{"formula": "Na2CaHfTe4", "sg": "P2/m", "case": "under 2 GPa pressure", "xc": "PET-MAD-S 1.6 (machine-learned potential)", "remark": "without LO-TO splitting", "highest phonon wavenumber at q = 0 (without LO–TO splitting) [cm⁻¹]": 224}
{"formula": "In3AlSb2As2", "sg": "C2", "case": "under 1 GPa pressure", "xc": "DFT-PBEsol", "remark": "without LO-TO splitting", "highest phonon wavenumber at q = 0 (without LO–TO splitting) [cm⁻¹]": 340}